DFT results

| compound | system | theory | remark | result |
|---|---|---|---|---|
| TiN(111), with a full layer of O in the places of the next N, and H on one O in three | reaction Ru(acac)2(CO)2 → Ru(acac)2(CO)* + CO (Ru(acac)2(CO)2 = bis(acetylacetonato)dicarbonylruthenium), 1.62 nm² cell | RPBE//r2SCAN+rVV10 | r2SCAN+rVV10 missed its lab check on barriers; the saddle may be that of another motion | ΔE‡ (from the adsorbed state) 1.75 eV; transition-state level, with the zero of energy at the separated reactants 2.84 eV |
| amorphous SiO2 with 4.1 × 10¹⁴ F atoms/cm² | reaction Ru(PhEt)(Et-chd) → Ru(PhEt)* + Et-chd (Ru(PhEt)(Et-chd) = (1-ethyl-1,4-cyclohexadiene)(ethylbenzene)ruthenium), 1.45 nm² of surface per supercell | rev-vdW-DF2//r2SCAN+rVV10 | r2SCAN+rVV10 missed its lab check on barriers; a higher saddle may lie on the way; a lower path may exist; a structure isn't fully relaxed; an unconfirmed saddle; crowded by its periodic images; one patch of a glass that a learned potential made; the slab has a lower form | ΔE‡ (from the adsorbed state) 2.02 eV |
| bare Co(0001) | reaction HfCpCl3 → Hf(C5H5)Cl2* + Cl* (HfCpCl3 = trichloro(cyclopentadienyl)hafnium), 0.84 nm² cell | RPBE//r2SCAN+rVV10 | r2SCAN+rVV10 missed its lab check on barriers | ΔE‡ (from the adsorbed state) 0.01 eV; transition-state level, with the zero of energy at the separated reactants 0.44 eV |
| amorphous HfO2 with 6.7 OH/nm² | reaction C2H5S2* → C2H4S + S* + H* at a full inhibitor layer of 1,2-ethanedithiol (bound by ethanedithiol + OH* → C2H5S2* + H2O; 3.3 per nm²), 1.19 nm² of surface per supercell | optB88-vdW//r2SCAN+rVV10 | r2SCAN+rVV10 missed its lab check on layers' densities and losses; one patch of a glass that a learned potential made | activation barrier 2.28 eV; ΔE_rxn (adsorbed products) 1.06 eV; energy of reaction to the separated products 1.92 eV; E_des of the gaseous product 0.85 eV |
| amorphous WO3 with 4.1 OH per nm² (a model of tungsten's native oxide) | reaction O-H* + Si(nPr)(OMe)3 → O-Si(nPr)(OMe)2* + MeOH (Si(nPr)(OMe)3 = trimethoxy(propyl)silane), 1.46 nm² cell | optB88-vdW//r2SCAN+rVV10 | r2SCAN+rVV10 missed its lab check on barriers; a higher saddle may lie on the way; an approximate top, which may be no true saddle; one patch of a glass that a learned potential made | ΔE‡ (from the adsorbed state) 0.78 eV; transition-state level, with the zero of energy at the separated reactants -0.64 eV |
| amorphous Al2O3 with 7.2 OH per nm² | reaction O-H* + AsH3 → O-AsH2* + H2 (with that O pulled off the surface in the product's settled form, so that the unit has no bond to the surface), 1.11 nm² cell | HSE06-D3(BJ)//r2SCAN+rVV10 | r2SCAN+rVV10 missed its lab check on barriers; a lower path may exist; one patch of a glass that a learned potential made; the slab has a lower form | ΔE‡ (from the adsorbed state) 2.08 eV; transition-state level, with the zero of energy at the separated reactants 1.60 eV |
| amorphous MoO3 with 4.1 OH per nm² (a model of molybdenum's native oxide), carrying the product of O-H* + MoO2Br2 → O-MoO2Br* + HBr | reaction MoO2Br* + H2 → MoHO2* + HBr, 1.46 nm² cell | r2SCAN+rVV10 | not checked against measurements; one patch of a glass that a learned potential made; the precursor's own reaction is doubtful | ΔE‡ (from the adsorbed state) 1.28 eV; transition-state level, with the zero of energy at the separated reactants 1.21 eV; ΔEr for forming the adsorbed products from the non-interacting reactants 1.00 eV; reaction energy between isolated reactants and isolated products 1.37 eV; reaction energy between isolated reactants and isolated products, surface annealed 1.18 eV; E_des of the gaseous product 0.37 eV |
| hydroxylated monoclinic ZrO2(-111), with 4.5 bridging OH per nm², carrying the product of O-H* + MoCp2H2 → O-MoH2(C5H5)* + CpH | reaction MoH2(C5H5)* + H2 → MoH3(C5H5)* + H* (with that H on an atom that held the fragment), 1.33 nm² of surface per supercell | HSE06-D3(BJ)//r2SCAN+rVV10 | not checked against measurements; a higher saddle may lie on the way; an unconfirmed saddle | ΔE‡ (from the adsorbed state) 0.55 eV; transition-state level, with the zero of energy at the separated reactants 0.38 eV |
| hydroxylated hexagonal La2O3(0001), with 10.0 OH per nm² | reaction Ru(dmbd)(CO)3 → Ru(dmbd)(CO)2* + CO (Ru(dmbd)(CO)3 = tricarbonyl(2,3-dimethylbutadiene)ruthenium), 1.20 nm² cell | rev-vdW-DF2//r2SCAN+rVV10 | r2SCAN+rVV10 missed its lab check on barriers; a lower path may exist; the slab has a lower form; the surface has many forms, and lower ones may exist | ΔE‡ (from the adsorbed state) 1.40 eV; transition-state level, with the zero of energy at the separated reactants 0.76 eV |
| W-terminated WC(0001), bare | reaction HfCp(NMe2)3 → Hf(C5H5)(NMe2)2* + NMe2* (HfCp(NMe2)3 = (cyclopentadienyl)tris(dimethylamido)hafnium), 0.88 nm² of surface per supercell | RPBE//r2SCAN+rVV10 | r2SCAN+rVV10 missed its lab check on barriers; crowded by its periodic images | ΔE‡ (from the adsorbed state) 0.97 eV; transition-state level, with the zero of energy at the separated reactants 1.35 eV |
| bare Ru(0001) | reaction C4H7O2* + H2O → nPrCOOH + OH* at a full inhibitor layer of butanoic acid (bound by nPrCOOH → C4H7O2* + ½ H2; 6.3 per nm²), 1.57 nm² cell | r2SCAN+rVV10 | this method missed its lab check on layers' densities and losses; includes a rearrangement of the surface; the saddle may be that of another motion | ΔE‡ (from the adsorbed state) 1.12 eV |
| bare W(110) | reaction CH3S* + H2O → MeSH + OH* at a full inhibitor layer of methanethiol (bound by MeSH → CH3S* + ½ H2; 8.1 per nm²), 1.48 nm² cell | r2SCAN+rVV10 | this method missed its lab check on layers' densities and losses; a higher saddle may lie on the way; other bonds change too | ΔE‡ (from the adsorbed state) 1.52 eV; transition-state level, with the zero of energy at the separated reactants 1.18 eV |
| bare Mo(110) | reaction C3H9Si* + H2 → C3H10Si + H* at a full inhibitor layer of (diethylamino)trimethylsilane (bound by SiMe3(NEt2) → C4H10N* + SiC3H9*; 1.3 per nm²), 1.54 nm² cell | r2SCAN+rVV10 | this method missed its lab check on layers' densities and losses; a barrierless path may exist; a lower path may exist; the saddle may be that of another motion | ΔE‡ (from the adsorbed state) 0.74 eV; transition-state level, with the zero of energy at the separated reactants 0.49 eV |
| amorphous Ta2O5 with 4.7 OH/nm² after O-H* + Mo(C6H6)2 → O-Mo(C6H6)(C6H6·H)* | reaction Mo(C6H6)(C6H6·H)* + H2 → MoH(C6H6)(C6H6·H)* + H* (with that H on an atom that held the fragment), 1.27 nm² of surface per supercell | r2SCAN+rVV10 | not checked against measurements; a lower path may exist; one patch of a glass that a learned potential made; the slab has a lower form | ΔE‡ (from the adsorbed state) 1.22 eV; transition-state level, with the zero of energy at the separated reactants 1.15 eV |
| Si0.5Ge0.5(100) carrying OH on the Si and H on the Ge of each dimer, alternately on either side of the row | reaction O-H* + Ru(EtCp)2 → O-Ru(EtCp)* + EtCpH (Ru(EtCp)2 = bis(ethylcyclopentadienyl)ruthenium), 1.22 nm² of surface per supercell | optB88-vdW//r2SCAN+rVV10 | r2SCAN+rVV10 missed its lab check on barriers; one random arrangement of the alloy | ΔE‡ (from the adsorbed state) 1.87 eV; transition-state level, with the zero of energy at the separated reactants 0.73 eV |
| Si(100)-(2×1):Cl with one Cl per dimer atom | reaction Ru(tmm)(CO)3 → Ru(tmm)(CO)2* + CO (Ru(tmm)(CO)3 = tricarbonyl(trimethylenemethane)ruthenium), 1.18 nm² of surface per supercell | rev-vdW-DF2//r2SCAN+rVV10 | r2SCAN+rVV10 missed its lab check on barriers | ΔE‡ (from the adsorbed state) 1.85 eV; transition-state level, with the zero of energy at the separated reactants 1.53 eV |
| clean CoSi2(111) whose top three atomic planes are Si, Co and Si, in that order | reaction [C6H6N]* + MoCl5 → Cl* + [C6H6N]MoCl4 at a full inhibitor layer of aniline (bound by aniline → C6H6N* + H*; 3.6 per nm²), 1.10 nm² of surface per supercell | r2SCAN+rVV10 | not checked against measurements; an unconfirmed saddle; the adsorbed precursor is ionized, so this holds only at about one per cell | ΔE‡ (from the adsorbed state) 1.61 eV |
| disordered RuO2 layer on Ru(0001), with 3.8 OH per nm² (a model of ruthenium's native oxide) | reaction O-H* + HfCp2Cl2 → O-Hf(C5H5)2Cl* + HCl (HfCp2Cl2 = dichlorobis(cyclopentadienyl)hafnium), 1.57 nm² cell | rev-vdW-DF2//r2SCAN+rVV10 | r2SCAN+rVV10 missed its lab check on barriers; a lower path may exist; includes a rearrangement of the surface; its electronic state is in doubt; one patch of a glass that a learned potential made | ΔE‡ (from the adsorbed state) 0.72 eV |
| amorphous Si3N4 with 4.3 NH2 and 4.3 NH per nm² | reaction [C5H7O2]* + Mo(C6H6)2 → [C5H7O2]Mo(C6H6)* + C6H6 at a full inhibitor layer of acetylacetone (enol) (bound by Hacac + NH2* → C5H7O2* + NH3; 3.4 per nm²), 1.16 nm² cell | rev-vdW-DF2//r2SCAN+rVV10 | not checked against measurements; from a constrained structure, not a true saddle; its edge-sharing tetrahedra may be unusually reactive; one patch of a glass that a learned potential made; the slab has a lower form; the top may be a constrained point on the way into the layer | ΔE‡ (from the adsorbed state) 1.64 eV |
| hydrogen-terminated 4H-SiC(0001) surface with one H bonded to each topmost Si | reaction Si-H* + HfCp(NMe2)3 → Si-Hf(C5H5)(NMe2)2* + HNMe2 (HfCp(NMe2)3 = (cyclopentadienyl)tris(dimethylamido)hafnium), 0.98 nm² of surface per supercell | r2SCAN+rVV10 | this method missed its lab check on barriers; from a constrained structure, not a true saddle; on the hexagonally stacked one of this polytype's two terraces | ΔE‡ (from the adsorbed state) 1.80 eV; transition-state level, with the zero of energy at the separated reactants 1.20 eV |
| clean TiC (100) facet | reaction C4H9S* → C4H8 + SH* at a full inhibitor layer of butanethiol (bound by BuSH → C4H9S* + H*; 2.5 per nm²), 1.21 nm² of surface per supercell | RPBE//r2SCAN+rVV10 | r2SCAN+rVV10 missed its lab check on layers' densities and losses | activation barrier 1.26 eV |
| bare Cu(110) surface | reaction Ru(tmm)(CO)3 → C7H5O3Ru* + H* (by C-H scission; Ru(tmm)(CO)3 = tricarbonyl(trimethylenemethane)ruthenium), 1.08 nm² of surface per supercell | RPBE//r2SCAN+rVV10 | r2SCAN+rVV10 missed its lab check on barriers; a higher saddle may lie on the way; the adsorbed molecule has a nearly broken bond | ΔE‡ (from the adsorbed state) 1.19 eV |
| bare NiSi(010), in the setting Pnma, whose b is the shortest axis | reaction C4H9S* → C4H9* + S* at a full inhibitor layer of butanethiol (bound by BuSH → C4H9S* + H*; 4.4 per nm²), 1.13 nm² cell | RPBE//r2SCAN+rVV10 | r2SCAN+rVV10 missed its lab check on layers' densities and losses; a lower path may exist; the slab has a lower form | activation barrier 0.58 eV |
| bare Pt(111) | reaction C6H15O3Si* + H2 → Si(nPr)(OMe)3 + H* at a full inhibitor layer of trimethoxy(propyl)silane (bound by Si(nPr)(OMe)3 → SiC6H15O3* + ½ H2; 1.8 per nm²), 1.67 nm² cell | rev-vdW-DF2//r2SCAN+rVV10 | r2SCAN+rVV10 missed its lab check on layers' densities and losses; the saddle may be that of another motion | ΔE‡ (from the adsorbed state) 0.25 eV; transition-state level, with the zero of energy at the separated reactants 0.21 eV; largest local barrier along the path, from an on-path minimum 0.66 eV |